compound; symmetry; system; method; remark; result
Mg1 O1; -; boron incorporated on the magnesium sublattice adjacent to boron incorporated on the magnesium sublattice, charge -1, spin 1/2, about C2v symmetry, nucleus: O with 1 B at 1.44 Å and 4 Mg at 1.97 to 2.23 Å, 1.44 Å from the atom with the most spin, mean of 2 alike; r2SCAN on HSE06 geometries; in a test radical the isotropic part was over 25% off the all-electron value; "isotropic ¹⁷O hyperfine coupling a -8.28 MHz; axial ¹⁷O hyperfine coupling b (A∥ = a + 2b) -6.89 MHz"
O2 adsorbed at Rh(111) with 2.5 nm⁻² of pre-adsorbed Me-amd; -; 1.57 nm² cell, Me-amd: N,N'-dimethylacetamidinate; RPBE//rev-vdW-DF2; the same calculation in rev-vdW-DF2 missed its lab check on clean surfaces; adsorption energy (negative if bound) -1.08 eV
CdTe; F-43m; interstitial Na at the Cd core of the Frank partial of interstitial type, Burgers vector 1/3⟨111⟩, line along ⟨110⟩, fault plane (111), lowest core structure found, one defect per 18.5 Å of line; r2SCAN meta-GGA; -; "distance from Na to its nearest atom (in the bulk, charge +1) 3.07 Å; Löwdin charge of Na (in the bulk, charge +1) 0.57 e"
AlI3 adsorbed on Al-terminated θ-CuAl2(001) precovered with 2.2 dmap per nm²; -; 1.83 nm² cell, dmap: 1-dimethylamino-2-propoxide; rev-vdW-DF2; the surface itself rearranges; "net Bader charge on the adsorbate -1.21 e; work function change on adsorption 1.07 eV; highest harmonic wavenumber of the adsorbate 320 cm-1"
an extra Cl atom in amorphous Ru72B28; -; in one cell, at the highest saddle of the easiest endless path, with nearby atoms Ru 2.16, Ru 2.16, Ru 2.19, Ru 2.67 Å away, without zero-point energy; PBEsol on rescaled r2SCAN geometries; "not checked against measurements; one hop may have a higher saddle; for H in metallic glasses such barriers are mostly above the measured ones; a learned potential made the glass"; activation energy of permeation (per atom, from Cl2 gas) 4.37 eV
the reaction RuCl2(CO)3* → RuCl2(CO)2* + CO* on Ru/Si-terminated CsCl-type RuSi(110) precovered with 5.1 Cl per nm²; -; 0.97 nm² cell; r2SCAN+rVV10//rev-vdW-DF2; "the same calculation in rev-vdW-DF2 missed its lab check on clean surfaces' barriers; the saddle has no imaginary mode on a rigid slab; the layer rearranges into a higher form than its reference, and a lower one may exist"; "energy of the transition state relative to the gas-phase reactant -1.40 eV; energy of the transition state less that on the clean surface, both relative to the gas 1.49 eV"
planar-constrained hexagonal h-GaN with 8.33% of the cations replaced by Zn and 8.33% by Ti; -; clamped to the wurtzite phase's (0001) plane at +2% biaxial strain, one quasi-random Ga40Zn4Ti4N48 cell; r2SCAN+rVV10; not checked against measurements; "lattice constant a 3.260 Å; lattice constant c 4.798 Å"
substitutional H on an O site in amorphous indium yttrium oxide (In/Y = 5/1); -; mean over sites, Fermi level at the conduction band minimum, against ½O2 and ½H2; HSE06 hybrid DFT; "a learned potential made the glass; not checked against measurements; some of its traps are shallow in r2SCAN, and may ionise in a larger cell"; formation energy (charge -1) 4.69 eV
Al1 N1; -; nitrogen vacancy adjacent to beryllium incorporated on the aluminum sublattice, charge 0, atom: Al with 3 N at 1.89 to 1.90 Å, 1.9 Å from the defect; r2SCAN meta-GGA; the vacancy's electrons may be shared out unevenly; "Bader charge of Al (ground state) 1.81 e; change in the Bader charge of Al (from the perfect crystal) -0.59 e"
H diffusion along the coincidence interface of Rh(111) with bcc Ta(110); -; matched at 6:5 surface cells, rotated by 19.5°, Ta strained by -0.4% and -2.4%; GGA-PBEsol; "the same calculation in r2SCAN missed its lab check; an idealized interface; metastable, as the host can rebuild around the defect"; energy of the substitutional H above the most stable state of H there 1.15 eV
Al/Ru-terminated RuAl(110) with adsorbed CN; -; -; r2SCAN+rVV10//rev-vdW-DF2; "the same calculation in rev-vdW-DF2 missed its lab check; the slab's lower magnetic state isn't used"; formation energy (against CH4(g), NH3(g) and H2(g)) 1.86 eV
reaction Ir(EtCp)(cod)* + O* → Ir(cyclo[CH2CH2CHCHCH2CHCHCH])(EtCp)* + OH* on Ir(100); -; cod: 1,5-cyclooctadiene; rev-vdW-DF2; -; "C-H distance in the transition state (breaking bond) 1.36 Å; H-O distance in the transition state (forming bond) 1.35 Å; magnitude of the transition state's imaginary frequency (rigid slab) 1487 cm-1; net Bader charge on the adsorbate in the transition state -0.22 e; zero-point correction to the forward barrier -0.17 eV"
indium- and lanthanum-codoped wurtzite AlN, with 12.5% and 12.5% of cation sites occupied, respectively; -; stress-free, one quasi-random Al36In6La6N48 cell, uniform polarization reversal through the layered hexagonal structure; GGA-PBEsol; "the same calculation in r2SCAN+rVV10 missed its lab check; real films switch at far lower fields"; "intrinsic coercive field from the path's steepest slope (forward) 28.2 MV/cm; intrinsic coercive field from the path's steepest slope (backward) 27.5 MV/cm"
pristine α-quartz SiO2(0001) reconstructed to close the surface with siloxane bridges; -; reaction WF6 → WF5* + F* (dissociative adsorption), 1.44 nm² cell; RPBE//r2SCAN+rVV10; "r2SCAN+rVV10 missed its lab check on barriers; another bond may react more easily; may be largely strain"; reverse barrier 0.13 eV
gaseous WCl2(OH); -; name: dichloro(hydroxo)tungsten; G0W0@ωB97X-D3(BJ)//ωB97X-D3(BJ); not checked against measurements; "binding energy of occupied level 7 (counted from the highest, with levels of like energy grouped) 12.7 eV; binding energy of occupied level 8 (counted from the highest, with levels of like energy grouped) 12.9 eV; binding energy of occupied level 9 (counted from the highest, with levels of like energy grouped) 13.6 eV; binding energy of occupied level 10 (counted from the highest, with levels of like energy grouped) 13.9 eV; binding energy of occupied level 11 (counted from the highest, with levels of like energy grouped) 13.9 eV; binding energy of occupied level 12 (counted from the highest, with levels of like energy grouped) 14.0 eV"
adsorbed atomic Cl on Al/Ir-terminated, (110)-oriented IrAl predosed with I to a coverage of 3.9 × 10¹⁴ atoms/cm²; -; 1.02 nm² cell; r2SCAN+rVV10//rev-vdW-DF2; the same calculation in rev-vdW-DF2 missed its lab check on clean surfaces; "adsorption energy (negative if bound) -2.97 eV; change in adsorption energy from the clean surface (positive if weaker) 0.41 eV"
monoclinic ZrO2; -; yttrium incorporated on the zirconium sublattice adjacent to chlorine incorporated on the oxygen sublattice, charge +1, spin 1/2, on the O site with 3 Zr at a mean 2.09 Å, about C1 symmetry, nucleus: Zr with 7 O at 2.04 to 2.28 Å, 2.21 Å from the atom with the most spin; PBEsol on HSE06 geometries; "this charge is never the stable one; the isotropic part lacks core polarization"; axial ⁹¹Zr hyperfine coupling b (A∥ = a + 2b) 0.34 MHz
Te substituting for Cu at the Σ9 (221)[1-10] symmetric tilt grain boundary in fcc Cu; -; one Te atom per 0.39 nm² of boundary, pulled along its normal at 0 K with the lateral lattice held, 80-site bicrystal 5.1 Å across at its narrowest with boundaries 12 Å apart, strain counted from the clean bicrystal's length, tension positive; r2SCAN meta-GGA; a rearranged structure's, as it has already given way in part; "normal stress (at 15% strain) 9.1 GPa; normal stress (at 18% strain) 10.3 GPa; normal stress (at 18.75% strain) 10.4 GPa"
amorphous phase of In-Ga-Zn-O with 1:3:6 cation stoichiometry; -; "O atom (neighbours Ga at 1.87 Å (which has 4 O), Zn at 1.99 Å (4 O), Zn at 2.02 Å (4 O), Zn at 2.26 Å (3 O); 3.45 Å from the defect) at an O vacancy (charge 0; the missing O was bonded to 4 Zn; nearest metals Zn at 1.6 Å, Zn at 1.8 Å, Zn at 1.8 Å, Zn at 2.9 Å and Zn at 3.1 Å), 1 eV broadening, energy scale calibrated to ZnO's measured peak"; LAK with a full core hole on r2SCAN geometries; "not checked against measurements; a learned potential made the glass"; peak cross-section of the O K-edge absorption (the only peak) 1.18 Mb
intermediate in the aqueous oxidation of the Si-As bond of SiH2(OH)-AsH2 (a cluster model of arsenic-doped silicon) by H2O2 with NH3; -; "3 further explicit waters, etchant at 1 mol/L, its parts already together, multistep oxidation; at this point: adduct"; ωB97M-V/SMD//B3LYP-D4; -; "Si-As Wiberg bond order (bond to the leaving group) 0.69; intrinsic atomic orbital charge on the central Si 1.10 e; intrinsic atomic orbital charge on the leaving As -0.33 e"
clean W(110); -; "C atom (bonded to 2 H, N and C; one of 2 alike) of intact adsorbed trimethyl(pyrrolidino)silane, coverage 0.88 per nm²"; r2SCAN+rVV10; -; "shortest bond length C-H 1.09 Å; longest bond length C-H 1.11 Å; bond length C-N 1.51 Å; bond length C-C 1.52 Å; height above the adsorbate-free surface's top heavy atom 3.0 Å"
Ru(0001) slab with H adatoms in threefold fcc sites at full monolayer coverage; -; "N atom (in a molecule with no bond to the surface; bonded to N and C) of intact adsorbed benzotriazole, coverage 0.99 per nm²"; r2SCAN ΔSCF on r2SCAN+rVV10 geometries; not checked against measurements; initial-state part of the N 1s shift (relative to N bonded to N and C in gaseous benzotriazole, after adding the adsorbate-free surface's work function) 0.45 eV
gaseous As(vinyl)2; -; name: divinylarsenic; binary-encounter-Bethe (BEB) theory on G0W0 levels//ωB97X-D3(BJ); not checked against measurements; "electron-impact ionization rate coefficient (Maxwellian electrons, kT = 2 eV) 7.7e-16 m³/s; electron-impact ionization rate coefficient (Maxwellian electrons, kT = 3 eV) 4.8e-15 m³/s; electron-impact ionization rate coefficient (Maxwellian electrons, kT = 5 eV) 2.6e-14 m³/s; electron-impact ionization rate coefficient (Maxwellian electrons, kT = 10 eV) 1.2e-13 m³/s"
Mo(110), with half a layer of O in threefold hollows (2×1); -; band of the wag of NH2 bonded to Mo and N (one mode per cell) at the reacting site after the step N2H4 → NHNH2* + H* (N2H4 dissociates at a bond to H), 1.1 nm² cell; r2SCAN+rVV10; "not checked against measurements; the product may have lower forms"; infrared intensity (per cell, field normal to the surface) 19 km/mol